MgHfFe4 (space group F-43m); r²SCAN; bare intraband plasma frequency ħω_p: 3.83 eV; ħω of the lowest plasmon: 8.23 eV; plasmonic FOM (−Re ε/Im ε) at 633 nm: 0.13; solar absorptance at zero transmittance: 39 %; daylight transmission at 10 nm thickness: 24 %; avg. Im ε_inter for λ from 800 to 2500 nm: 49